[DFT (r2SCAN)] Nb2Rh2GaSb (101) [No. 122], a half layer of Rh termination above NbSb, Rh and NbGa: work function Φ = 4.14 eV
[r2SCAN with HSE06 band edges] CuAu-ordered GaAlN2 [No. 115], N vacancy: zero-phonon line (ZPL) for hole capture at q = 0 = 3.49 eV, reorganisation energy λ for hole capture by a centre of charge 0 = 0.74 eV, mean phonon energy ħω for hole capture at q = 0 = 58 meV, lower bound on the Huang–Rhys factor S for hole capture in charge state 0 = 12.9, crossing-point barrier for nonradiative multiphonon hole capture by the center in charge state 0 = 2.55 eV, emission maximum assuming radiative hole capture by a center of charge 0 = 2.75 eV
[hybrid DFT (HSE06)] zinc-blende SiGe [No. 216], pair made of Si-site B and Ge-site B, ordered mixed crystal (remark: B_Si(-1) can rearrange into a lower defect): binding energy of the complex for B_Ge⁻ + B_Si⁻ -> (B_Ge–B_Si)²⁻ (energy cost of separating the pair) = -0.92 eV
[r2SCAN+rVV10] tellurium (11-20) [No. 148], Te termination above Te and Te, from the bulk band edges: valence band maximum below the vacuum level = 4.96 eV [experiment: Te (P3121): ionisation energy 4.9 eV (photoemission threshold)]
[hybrid DFT (HSE06)] Te4O9 [No. 148], O-site C, 18f site at (0.03, 0.77, 0.55): (3+/4+) CTL above the VBM = 1.91 eV, (3+/4+) CTL below the CBM = 1.67 eV, (2+/3+) CTL above the VBM = 2.27 eV, (2+/3+) CTL below the CBM = 1.31 eV, (+/2+) CTL above the VBM = 2.35 eV, (+/2+) CTL below the CBM = 1.22 eV
[hybrid DFT (HSE06)] magnesium heptaboride (011) [No. 74], 2 B termination above MgB2, from the bulk band edges: valence band maximum below the vacuum level = 5.78 eV
[hybrid DFT (HSE06)] AgMg2InS4 (101) [No. 121], a half layer of Ag termination above S, from the bulk band edges: electron affinity (EA) = 3.89 eV
[DFT (r2SCAN)] SiGe (Ge content 75.5%) [No. 227], random alloy: ΔH_mix = 7.5 meV atom⁻¹, regular-solution interaction parameter = 0.040 eV per shared site, crystallographic density D_x = 4.64 g cm⁻³, (V − V_Vegard)/V_Vegard = -0.3 %
[DFT (r2SCAN)] BaSi2O5 [Pnma], (110) surface, ending in O over O and SiO, from the bulk band edges: electron affinity (EA) = 2.15 eV
[hybrid DFT (HSE06)] strontium monoaluminate (100) [No. 5], Al2O2 termination above O, from the bulk band edges: electron affinity (EA) = 2.17 eV
[DFT (r2SCAN)] Na3Sn2ClF6 [No. 167], self-trapped hole: E_trap = 1.35 eV, level position above the VBM = 3.23 eV, strain energy of the distorted lattice = 1.88 eV, hopping energy barrier E_hop = 0.49 eV
[r2SCAN+rVV10] Ag2AlAsSe4 (110) [No. 82], Se termination above AgAs, from the bulk band edges: electron affinity (EA) = 4.31 eV
[DFT (r2SCAN)] tetragonal Sr2CoOsO6 (100), a half layer of O termination above a half layer of O and Sr2CoOsO2: isotropic surface stress f (tensile positive) = 0.4 N/m
[r2SCAN with HSE06 band edges] rhombohedral AgBiSe2 [R-3m], interstitial Se, in the growth that favours it most (remark: further charges may be stable): charge-state 0 formation energy (E_F at the VB maximum) = 1.33 eV, charge-state -2 formation energy (E_F at the VB maximum) = 3.22 eV
[r2SCAN with HSE06 band edges] Cu6SnWS8 [F-43m], interstitial H: zero-phonon line (ZPL) for hole capture at q = -1 = 0.98 eV, reorganisation energy λ for hole capture by a centre of charge -1 = 0.13 eV, mean phonon energy ħω for hole capture at q = -1 = 13 meV, lower bound on the Huang–Rhys factor S for hole capture in charge state -1 = 10.1, crossing-point barrier for nonradiative multiphonon hole capture by the center in charge state -1 = 1.37 eV, emission maximum assuming radiative hole capture by a center of charge -1 = 0.85 eV
[DFT (r2SCAN)] La2MgPd2 (110) [No. 127], La termination above 2 Mg: work function Φ = 2.86 eV
[hybrid DFT (HSE06)] gallium monoarsenide, pair made of As-site Se and As-site N (remark: the host may rearrange around N_As–Se_As(-1)): metastable (−/0) CTL above the VBM = 1.26 eV, metastable (−/0) CTL below the CBM = 0.09 eV
[DFT (r2SCAN)] VWP4 [Cm], (001) surface, ending in P over V and, on the other side, ending in P over W: mean specific surface energy = 1.71 J/m², isotropic part of the mean tensile surface stress = 3.3 N/m
[r2SCAN with HSE06 band edges] SnGeO4 [No. 109], Ge-site Sb: (0/+) CTL above the VBM = 3.04 eV, (0/+) CTL below the CBM = 0.01 eV
[r2SCAN with HSE06 band edges] AgIr(SO4)2 [No. 12], Ir vacancy, at the chemical potential limit most favorable to the defect (remark: further charges may be stable): formation energy with the Fermi level at midgap = 0.04 eV
[DFT (r2SCAN)] monoclinic hafnium(IV) oxide [No. 14], pair made of a Hf vacancy and Hf-site Si (remark: Si_Hf–v_Hf(-4) may not be converged; Si_Hf–v_Hf can rearrange into a lower defect; v_Hf(-4) may not be converged): binding energy of the complex for Si_Hf⁰ + V_Hf⁴⁻ -> (Si_Hf–V_Hf)⁴⁻ (energy cost of separating the pair) = 2.26 eV
[r2SCAN with HSE06 band edges] YZnPO [No. 166], P vacancy: (3−/2−) CTL above the VBM = 1.41 eV, (3−/2−) CTL below the CBM = 0.63 eV
[DD-RSH-CAM] In3AlN4 [No. 8], N vacancy, crystallographic site 2a located at 0.43, 0, 0.1 (remark: further charges may be stable): (0/+) CTL above the VBM = 1.52 eV, (0/+) CTL below the CBM = 0.01 eV
[DFT (r2SCAN)] NbNiGe (001) [No. 62], Ni termination above Ge: shift of the outer Ni atoms toward the vacuum, relative to the slab midplane = -0.20 Å